DFT results

Ni2Ba2Si in R-3m, #166
functional: DFT-r2SCAN
ρ: 5.12 g/cm3
E_hull (compound itself excluded from the hull): 33 meV atom⁻¹
cohesive energy Ec: 3.94 eV/atom
DOS at EF: 0.93 per eV per atom

GdFeNi4 in P-6m2
functional: DFT-r2SCAN
ρ: 9.02 g/cm3
E_hull (compound itself excluded from the hull): 41 meV atom⁻¹
cohesive energy Ec: 4.76 eV/atom
DOS at EF: 0.72 per eV per atom

Na2CuTaSe4 in Fddd
functional: DFT-r2SCAN
ρ: 4.71 g/cm3
E_hull (compound itself excluded from the hull): 63 meV atom⁻¹
cohesive energy Ec: 3.95 eV/atom

V4SrO9 in P4/n, #85
functional: r2SCAN+U
ρ: 3.89 g/cm3
E_hull (compound itself excluded from the hull): 17 meV atom⁻¹

NiPt2Ge in Fmmm, #69
functional: DFT-r2SCAN
ρ: 15.61 g/cm3
E_hull (compound itself excluded from the hull): 16 meV atom⁻¹
cohesive energy Ec: 5.29 eV/atom
DOS at EF: 0.25 per eV per atom

FeNi2SbO6 in R3, #146
functional: r2SCAN+U
ρ: 6.20 g/cm3
E_hull (compound itself excluded from the hull): 21 meV atom⁻¹

CsPO2NH in R-3, #148
functional: DFT-r2SCAN
ρ: 3.63 g/cm3
E_hull (compound itself excluded from the hull): -30 meV atom⁻¹
cohesive energy Ec: 4.49 eV/atom

SnZr7O16 in P1, #1
functional: DFT-r2SCAN
ρ: 6.13 g/cm3
E_hull (compound itself excluded from the hull): 36 meV atom⁻¹
cohesive energy Ec: 7.16 eV/atom